Simulation summary

[DFT (r2SCAN)] Zr4TiZn5 (space group P4/mmm), (101) surface, 12.7 Å film: surface formation energy = 2.05 J/m2
[DFT (PBEsol)] rock-salt CrN (space group Fm-3m), (001) surface, 6.1 Å film (remark: not the ground state): DOS within ~0.2 eV of E_F = 0.768 states/eV per atom, spin polarization P close to the Fermi level = 39.75 %, highest spin magnetic moment among all atomic sites = 1.964 μB, magnetocrystalline anisotropy energy E_MCA (positive favors an easy axis) = 0.012 meV atom⁻¹, MCA energy per film area (positive: easy axis, negative: easy plane) = 0.139 mJ/m², orbital contribution to the magnetic moment of the most magnetic element = -0.028 μB
[r2SCAN+D3(BJ)-ATM] triclinic ordered ReS0.5Se1.5 (space group P-1, No. 2), substitutional Sb impurity at the Se site (SbSe) (site 2 of 3), substituted fraction x = 1/18: energy of substitution = 1.94 eV
[DFT (r2SCAN)] orthorhombic distrontium stannate (space group Cmce, No. 64), substitutional Pb impurity at the Sr site (PbSr), substituted fraction x = 1/8: energy of substitution = 4.17 eV
[r2SCAN+SOC] hexagonal Laves phase Ru2Y, (10-10) surface, film thickness 13.5 Å: work function φ = 3.01 eV
[hybrid DFT (HSE06)] orthorhombic ordered BaAg2Sb0.5As1.5 (space group C222, No. 21), substitutional Sn impurity at the As site (SnAs) (5-fold site), substituted fraction x = 1/9: DOS within ~0.4 eV of E_F = 0.285 states/eV per atom
[r2SCAN+rVV10] hexagonal WTaSSe3 (space group P-6m2, No. 187), substitutional vanadium impurity at the Ta site, substituted fraction x = 1/6: DOS within ~0.4 eV of E_F = 0.237 states/eV per atom, spin polarization P close to the Fermi level = -24.75 %, net μ_spin per cell = 4.828 μB, highest spin magnetic moment among all atomic sites = 1.570 μB
[optB88-vdW] tetragonal Pt3IrBa2Ge4 (space group P-4m2, No. 115): DOS within ~0.4 eV of E_F = 0.555 states/eV per atom